DFT results

formula	symmetry	functional	result
YZr4N4	I4/m	r2SCAN	rms electron velocity at the Fermi level 5.23 10⁵ m/s; a-axis plasma frequency 3.63 eV; b-axis plasma frequency 3.63 eV; ħω_p,c 4.84 eV
LaNiSi2	Cmcm	r2SCAN	rms electron velocity at the Fermi level 5.44 10⁵ m/s; a-axis plasma frequency 4.51 eV; b-axis plasma frequency 3.29 eV; ħω_p,c 4.91 eV
Zr3Ta3N	Fd-3m	r2SCAN	rms electron velocity at the Fermi level 1.84 10⁵ m/s; a-axis plasma frequency 2.14 eV; b-axis plasma frequency 2.14 eV; ħω_p,c 2.14 eV
Ca5B3N6	Im-3m	r2SCAN	rms electron velocity at the Fermi level 2.23 10⁵ m/s; a-axis plasma frequency 1.94 eV; b-axis plasma frequency 1.94 eV; ħω_p,c 1.94 eV
Hf2BN	Cmcm	r2SCAN	rms electron velocity at the Fermi level 6.15 10⁵ m/s; a-axis plasma frequency 4.23 eV; b-axis plasma frequency 3.78 eV; ħω_p,c 4.79 eV
ZrNbC2	R-3m	r2SCAN	rms electron velocity at the Fermi level 7.03 10⁵ m/s
A15 Mo3Al	Pm-3n	r2SCAN	rms electron velocity at the Fermi level 4.95 10⁵ m/s; a-axis plasma frequency 4.20 eV; b-axis plasma frequency 4.20 eV; ħω_p,c 4.20 eV
Nb4Ru	R-3m	r2SCAN	rms electron velocity at the Fermi level 6.51 10⁵ m/s; a-axis plasma frequency 6.02 eV; b-axis plasma frequency 6.02 eV; ħω_p,c 5.46 eV
L12 ScPt3	-	r2SCAN	rms electron velocity at the Fermi level 4.44 10⁵ m/s; a-axis plasma frequency 4.93 eV; b-axis plasma frequency 4.93 eV; ħω_p,c 4.93 eV
LuCu4In	P63mc	r2SCAN	rms electron velocity at the Fermi level 5.24 10⁵ m/s; a-axis plasma frequency 2.07 eV; b-axis plasma frequency 2.07 eV; ħω_p,c 2.84 eV
Ti3Re	Immm	r2SCAN	rms electron velocity at the Fermi level 3.18 10⁵ m/s; a-axis plasma frequency 4.64 eV; b-axis plasma frequency 3.32 eV; ħω_p,c 3.52 eV
CaPd4Si3	P21/m	r2SCAN	rms electron velocity at the Fermi level 4.72 10⁵ m/s; a-axis plasma frequency 2.95 eV; b-axis plasma frequency 4.74 eV; ħω_p,c 2.81 eV
Ba2Ta5O9	P4/mmm	r2SCAN	rms electron velocity at the Fermi level 6.34 10⁵ m/s; a-axis plasma frequency 3.83 eV; b-axis plasma frequency 3.83 eV; ħω_p,c 0.99 eV
CaIrSi3	I4mm	r2SCAN	rms electron velocity at the Fermi level 5.90 10⁵ m/s; a-axis plasma frequency 4.14 eV; b-axis plasma frequency 4.14 eV; ħω_p,c 4.86 eV
Mo3Te4	R-3	r2SCAN	rms electron velocity at the Fermi level 1.89 10⁵ m/s; a-axis plasma frequency 1.09 eV; b-axis plasma frequency 1.09 eV; ħω_p,c 0.67 eV
TiTaOs2	Fm-3m	r2SCAN	rms electron velocity at the Fermi level 4.02 10⁵ m/s; a-axis plasma frequency 4.59 eV; b-axis plasma frequency 4.59 eV; ħω_p,c 4.59 eV